Calculated properties

[HSE06] monoclinic BiGdO4 (space group P21/c): highest spin magnetic moment among all atomic sites = 6.926 Bohr magnetons
[r2SCAN+D3(BJ)] hexagonal NbTa2ZrN4(11-20) (space group P-6m2), thickness t = 7.5 Å: N(E) within ~0.2 eV of E_F = 0.545 states/eV per atom
[r2SCAN+D3(BJ)-ATM] Sn2WMo2S10 (space group Cm): electron band mass = 1.41 mₑ
[optB88-vdW] monoclinic TiFe2O5 (space group C2/c): highest spin magnetic moment among all atomic sites = 3.698 Bohr magnetons
[HSE06+D3] rhombohedral HfSe2 (space group R-3m), 2D sheet, 1 ML: cleavage energy = 0.2 J m⁻²
[r2SCAN+rVV10] monoclinic C2BiO3 (space group C2/m), neutral Vac_O defect (5-fold site), 36-atom cell, μ_i = μ_i(pure element) (remark: doubtful: it includes the strain energy of another functional's geometry): E_form = 3.9 eV
[HSE06] tetragonal Nb2Si(101) (space group I4/mcm), thickness t = 3.9 Å: calculated energy gap = 0.0 eV
[MACE-MPA-0 (machine-learned potential)] monoclinic W2Ta2S3Se5 (space group Pm), neutral Vac_Ta defect (site 1 of 2), 24-atom cell, μ_i = μ_i(pure element) (remark: doubtful: it includes the strain energy of another functional's geometry): E_form = 4.2 eV